First-principles data

Calculations on the (010) surface of NbW2 (space group Fmmm) (11.4 Å film) with PBE yield a work function Φ of 4.66 eV.